1. MoO2I adsorbed on Mo(110) already carrying 8.9 C adatoms per square nanometre, 1.12 nm² cell: optB88-vdW//rev-vdW-DF2 (remark: the same calculation in rev-vdW-DF2 missed its lab check on clean surfaces; the surface itself rearranges; the layer rearranges into a higher form than its reference, and a lower one may exist; a bond is so stretched that an adsorbate may be little more than its pieces; an adsorbed state may be short-lived; the layer has a lower arrangement that the search missed; may include a further rebuilding of the surface) change in adsorption energy from the clean surface (positive if weaker) -0.03 eV
2. Ir(MeCp)(chd) adsorbed on Ir(111) precovered with 5.6 CO per nm², 1.61 nm² cell, chd: 1,3-cyclohexadiene: r²SCAN+rVV10//rev-vdW-DF2 (remark: the same calculation in rev-vdW-DF2 missed its lab check on clean surfaces; includes a transfer of charge that depends on the cell, and is probably overstated; it binds differently on the clean surface) change in adsorption energy from the clean surface (positive if weaker) 0.38 eV
3. Ru(C6H6)(tmm) adsorbed on Ru(0001) precovered with 12.6 O per nm², 1.59 nm² cell, tmm: trimethylenemethane: r²SCAN+rVV10//rev-vdW-DF2 (remark: the same calculation in rev-vdW-DF2 missed its lab check on clean surfaces; includes a transfer of charge that depends on the cell, and is probably overstated; it binds differently on the clean surface) change in adsorption energy from the clean surface (positive if weaker) 0.85 eV
4. adsorbed H2 on Rh(111) (cyclopentadienyl precoverage 1.3 nm⁻²), 1.57 nm² cell: r²SCAN+rVV10//rev-vdW-DF2 (remark: the same calculation in rev-vdW-DF2 missed its lab check on clean surfaces; it may split as it lands; the slab's lower magnetic state isn't used; the clean surface's cell may differ in width) change in adsorption energy from the clean surface (positive if weaker) 0.07 eV